Computed values

amorphous In-Zn-O with In:Zn = 1:3, 81 O atoms, defect-free, quenched sample 7; HSE06 on r2SCAN geometries (remark: such values missed their lab check; a learned potential made the glass); mean abs(C_Q) of O-17 over all sites 2.68 MHz; mean absolute ¹⁷O quadrupolar coupling constant C_Q over the 7 sites coordinated by 3 metal atoms 4.02 MHz; mean absolute ¹⁷O quadrupolar coupling constant C_Q over the 72 sites coordinated by 4 metal atoms 2.58 MHz
a-InGaZnO (In:Ga:Zn = 1:2:1), 99 O atoms, defect-free, quenched sample 8; HSE06 on r2SCAN geometries (remark: such values missed their lab check; a learned potential made the glass); mean abs(C_Q) of O-17 over all sites 4.10 MHz; mean absolute ¹⁷O quadrupolar coupling constant C_Q over the 55 sites coordinated by 3 metal atoms 5.27 MHz; mean absolute ¹⁷O quadrupolar coupling constant C_Q over the 43 sites coordinated by 4 metal atoms 2.58 MHz